Au1 Mg1 Se4 Zn2 in I-42m, no. 121 was studied in HISS, where its DOS within ~0.2 eV of E<sub>F</sub> equals 0.489 states/eV per atom.
dolomite CaMgC<sub>2</sub>O<sub>6</sub> in R-3, no. 148 (under uniaxial strain of +1.5% in the [0001] direction, other dimensions fixed) was studied in PBEsol, where its calculated E<sub>g</sub> (direct) equals 5.409 eV.